Formula & Symmetry & System & Functional & Change of the cell's net moment with one C atom added [μB] \\
\hline
Gd$_{2}$Si$_{2}$O$_{7}$ & #14 & interstitial carbon atom (C$_{i}$) & r²SCAN & 0.00 \\
SiO$_{2}$ & #122 & interstitial carbon atom (C$_{i}$) & r²SCAN & 0.00 \\